First-principles data

According to r²SCAN+rVV10, the reaction [C4H9O3P]H* + HfCl4 → [C4H9O3P]HfCl3* + HCl at a full inhibitor layer of butylphosphonic acid (bound by BuPO3H2 + OH* → PC4H10O3* + H2O; 1.4 per nm²) on amorphous WO3 with an OH density of 4.1 nm⁻², as a model of native W oxide (1.46 nm² cell) (remark: an unconfirmed saddle; one patch of a glass that a learned potential made) has a reacting H–Cl bond distance at the saddle point of 1.48 angstrom, a reacting Hf–O bond distance at the saddle point of 2.29 angstrom, a reacting O–H bond distance at the saddle point of 1.32 angstrom and a reacting Hf–Cl bond distance at the saddle point of 2.58 angstrom.